Calculated properties

[HSE06] bixbyite In2O3 in Ia-3, Te on O's site, charge +1, spin 1/2, about C1 symmetry, nucleus: Te with 1 O at 2.25 Å and 4 In at 2.55 to 3.06 Å, part of the defect and with the most spin (remark: this charge is never the stable one; the isotropic part lacks core polarization; in a test radical the isotropic part was over 25% off the all-electron value): ¹²⁵Te principal hyperfine coupling of smallest magnitude = -1297 MHz, ¹²⁵Te hyperfine coupling, principal component of middle absolute value = -1302 MHz, ¹²⁵Te hyperfine coupling, principal component largest in absolute value = -2508 MHz
[HSE06] 3C-GaP, tellurium substituting for phosphorus next to oxygen substituting for phosphorus, charge +1, spin 1/2, about C1 symmetry, nucleus: Te with 4 Ga at 2.63 to 2.67 Å, part of the defect, 4.43 Å from the atom with the most spin (remark: this charge is never the stable one; the isotropic part lacks core polarization; in a test radical the isotropic part was over 25% off the all-electron value): ¹²⁵Te principal hyperfine coupling of smallest magnitude = 4.81 MHz, ¹²⁵Te hyperfine coupling, principal component of middle absolute value = 7.03 MHz, ¹²⁵Te hyperfine coupling, principal component largest in absolute value = -19.1 MHz